Computed values

TaFe6Ge6 (P6/mmm) (double counting: fixed, bands: r2scan, kelvin: 600) was studied in r2SCAN+DMFT at 600 K with a fixed double counting, where its sensitivity of the electrical resistivity to a factor-of-ten decrease in the assumed scattering rate equals 11 % and its κel (DMFT, PM phase, T = 600 K) equals 11.0 W/(m K).
La2FeN2 (I4/mmm) (double counting: following, bands: r2scan, kelvin: 600) was studied in r2SCAN+DMFT at 600 K, where its sensitivity of the electrical resistivity to a factor-of-ten decrease in the assumed scattering rate equals 41 %, its DMFT power factor in the paramagnetic state at 600 K equals 0.5 μW/(cm K²) and its κel (DMFT, PM phase, T = 600 K) equals 10.0 W/(m K).